Computed values

crystal; space group; system; method; remark; result
BaZnGa; #194; Ba-site Ca, 1/8 substitution; DFT (LDA); -; density of states within about 0.4 eV of the Fermi level 0.833 states/eV per atom
MgY2CrB; #123; -; hybrid DFT (HSE06); -; "density of states within about 0.4 eV of the Fermi level 0.566 states/eV per atom; spin polarisation near the Fermi level -56.33 %; shear modulus (Hill average) 35.95 GPa; Young's modulus (Hill average) 90.76 GPa; elastic constant C11 145.8 GPa; elastic constant C12 20.69 GPa"
Pd5Au2Cu; #55; neutral Cu vacancy, 32-site supercell; HSE12s; -; density of states within about 0.4 eV of the Fermi level 0.546 states/eV per atom
Hf2Ta3NbW2Si4; #6; -; DFT (r2SCAN); -; "density of states within about 0.4 eV of the Fermi level 0.575 states/eV per atom; shear modulus (Hill average) 116.7 GPa; Young's modulus (Hill average) 296.5 GPa; energy of mixing from HfTa2WSi2 and HfNb2WSi2 in the Fmm2 structure -0.417 meV/atom; Poisson's ratio (Hill average) 0.270; longitudinal speed of sound in a polycrystal 5.418 km/s"
In4Ga3AlSe8; #111; neutral Al antisite on the In site, 32-site supercell; DFT (LDA); -; density of states within about 0.4 eV of the Fermi level 0.148 states/eV per atom
Sc4Au3In; R-3m; -; OFR2; -; density of states within about 0.4 eV of the Fermi level 0.771 states/eV per atom
Nb3WV2C6; Pm; neutral Nb vacancy (site 3 of 3), 24-atom cell; r2SCAN+SOC; -; density of states within about 0.4 eV of the Fermi level 0.366 states/eV per atom
NiBi; #63; Ni-site Mn, 1/12 substitution; DFT (r2SCAN); -; "density of states within about 0.4 eV of the Fermi level 0.611 states/eV per atom; spin polarisation near the Fermi level -6.21 %; net spin moment of the cell 4.476 μB; largest spin moment on one atom 3.948 μB"
TaMo3S7Se; #156; neutral Se antisite on the S site (site 3 of 7), 48-site supercell; GFN1-xTB (tight binding); doubtful: it relaxed to a cell whose proportions differ from the given one's by over 8%; density of states within about 0.4 eV of the Fermi level 0.194 states/eV per atom
FeNb2Te3S3; #8; -; DFT-PBEsol; -; "density of states within about 0.4 eV of the Fermi level 0.520 states/eV per atom; spin polarisation near the Fermi level -39.86 %; largest spin moment on one atom 2.541 μB"
Zr3Ru4Ga; #166; neutral Ru antisite on the Zr site (8-fold site), 32-site supercell; DFT-PBEsol; -; density of states within about 0.4 eV of the Fermi level 0.499 states/eV per atom
SrCa2YPt; #123; neutral Y self-interstitial, 30-site supercell; DFT-PBEsol; doubtful: the cell, or its vacuum, may be too small for this result; density of states within about 0.4 eV of the Fermi level 1.046 states/eV per atom
AuIn2; Fm-3m; Mg substituting for In, 1 in 16; OFR2; doubtful; density of states within about 0.4 eV of the Fermi level 0.311 states/eV per atom
PtTe; #166; Pt-site Ir, 1/14 substitution; MS-B86bl; -; density of states within about 0.4 eV of the Fermi level 0.455 states/eV per atom
Mg2Y; #141; Y-site Zr, 1/8 substitution; hybrid DFT (HSE06); -; density of states within about 0.4 eV of the Fermi level 0.713 states/eV per atom
Fe6Co2PdNi3; #10; Co-site Cu, 1/4 substitution; MGGAC; -; "density of states within about 0.4 eV of the Fermi level 0.694 states/eV per atom; spin polarisation near the Fermi level -60.83 %; net spin moment of the cell 44.06 μB; largest spin moment on one atom 2.981 μB"